* methylated amorphous SiO2 (a model of SiOCH), with 2.8 Si-CH3 and 1.4 OH per nm², carrying the product of O-H* + Mo(cht)(CO)3 → O-Mo(CO)3(cht·H)*, H2 adsorbed, 1.45 nm² cell: ωB97M-V//r2SCAN+rVV10 (remark: not checked against measurements; one patch of a glass that a learned potential made; the precursor's own reaction is doubtful; the slab may have a lower form) non-dissociative adsorption energy (negative if bound) -0.08 eV
* pristine (100) surface of TiN, reaction Co(CO)3(NO) → O* + C3CoNO3*, 1.16 nm² cell: r2SCAN+rVV10 (remark: this method missed its lab check on barriers; its electronic state is in doubt; other bonds change too) transition-state energy relative to the separated reactants -1.95 eV
* clean (110) surface of tungsten, reaction [C4H9S]* + MoCl5 → Cl* + [C4H9S]MoCl4 at a full inhibitor layer of butanethiol (bound by BuSH → C4H9S* + ½ H2; 6.1 per nm²), 1.48 nm² cell, gas at 10 Pa: transition-state theory on optB88-vdW//r2SCAN+rVV10 (remark: not checked against measurements; each molecule is taken to wait as the bound ion; from a constrained structure, not a true saddle; other bonds change too; the adsorbed precursor is ionized, so this holds only at about one per cell; the separated products may be too high; the top may be a constrained point on the way into the layer; with estimated vibrations) log10(net TOF / s⁻¹) at 250 °C, without competing reactions -21.9, log10(net TOF / s⁻¹) at 400 °C, without competing reactions -16.9, log10(net TOF / s⁻¹) at 550 °C, without competing reactions -14.0
* clean (111) surface of copper, triethylaluminium adsorbed on a full inhibitor layer of aniline (bound by aniline → C6H6N* + ½ H2; 5.4 per nm²), 1.48 nm² cell: optB88-vdW//r2SCAN+rVV10 (remark: not checked against measurements) non-dissociative adsorption energy (negative if bound) -0.71 eV